Computed values

(001)-oriented polar orthorhombic Hf0.5Zr0.5O2 (space group Pca2_1) between short-circuited (110)-oriented tantalum electrodes (MFM stack with abrupt interfaces, single-domain ordered-alloy FE of 8 cation layers, BCC tantalum strained to the FE lattice, P counted from nonpolar cubic fluorite) was studied in RPBE on r²SCAN+rVV10 geometries (remark: the same calculation in r2SCAN+rVV10 missed its lab check; includes any change in the interface's bonding), where its change in electron Schottky barrier height on polarization reversal (P away from minus toward the electrode) equals -0.35 eV.